Calculated properties

| compound | space group | system | functional | remark | residual resistivity ρ0 [uOhm cm] | ρ_res/c (c = defect concentration) [μΩ cm per % of sites] |
|---|---|---|---|---|---|---|
| tantalum (Ta) | Im-3m | random distribution of Mo on the Ta sublattice, N_defects/N_sites = 6.0/100, static ions, directional average | PBEsol + Kubo-Greenwood | spin-orbit coupling, which is left out, would probably raise it | 4.7 | 0.78 |
| Rh | Fm-3m | randomly placed Mg atoms on Rh sites, 5.8 per 100 lattice sites, atoms at rest, averaged over directions | r²SCAN + Kubo-Greenwood on PBEsol geometries | - | 19.1 | 3.3 |